Computed values

Task: estimate the r2SCAN meta-GGA result for HfTaMo₂C₄ (Pnnm).
Answer: net magnetization 0.00 μB/atom

Task: estimate the r2SCAN+rVV10 result for the (100) surface of Mg3AlSb2P (C2221).
Answer: E_surf 0.58 J/m^2

Task: estimate the r2SCAN meta-GGA result for BiO₂ (C2/c).
Answer: heat of formation -1.06 eV atom⁻¹

Q: What does r2SCAN+rVV10 give for NaSnSi₃P₄ (C2/m)?
A: The calculated density is 2.89 g/cm³, the E_hull (compound itself excluded from the hull) is 17 meV atom⁻¹ and the atomisation energy per atom is 3.96 eV atom⁻¹.

Q: What does r2SCAN meta-GGA give for Sc₂RhIn (Fm3̄m)?
A: The K0 is 107 GPa.

Q: What does r2SCAN meta-GGA give for LuPt₃Be₂ (P6/mmm)?
A: The calculated density is 14.74 g/cm³, the E_hull (compound itself excluded from the hull) is -24 meV atom⁻¹, the atomisation energy per atom is 5.84 eV atom⁻¹ and the DOS at the Fermi level is 0.22 per eV per atom.

Task: estimate the r2SCAN+rVV10 result for orthorhombic PdS2 (Pbca).
Answer: calculated density 4.95 g/cm³, E_hull (compound itself excluded from the hull) -30 meV atom⁻¹ and atomisation energy per atom 3.88 eV atom⁻¹
Experiment gives it a density of 4.75 g/cm³.

Q: What does r2SCAN meta-GGA give for Mg₂IrO₄ (Imma)?
A: The highest magnetic moment on any atom is 0.45 μB, the saturation magnetisation μ_0M_s is 0.00 T and the energy gain of the FM state over the most stable alternative spin configuration is -10 meV per magnetic atom.

Q: What does r2SCAN meta-GGA give for a Ti₃Ru₂Pb₂(001) slab (I4/mmm)?
A: The work function φ is 4.50 eV.

Q: What does r2SCAN+rVV10 give for TaOI3 (P21/m)?
A: The K0 is 24 GPa.

Q: What does HSE06 hybrid DFT give for CaMgSe₂ (R3̄m)?
A: The computed band gap is 3.35 eV.

Q: What does r2SCAN meta-GGA give for a LaAgOSe(102) slab (P4/nmm)?
A: The E_vac − E_VBM is 4.25 eV.